Simulation summary

Task: estimate the PET-OMat-S (machine-learned potential) result for ZrTiTe6 [P-1, No. 2] (remark: doubtful: it includes the strain energy of another functional's geometry).
Answer: formation energy referenced to the P21/m phases of ZrTe3 and TiTe3 9.762 meV/atom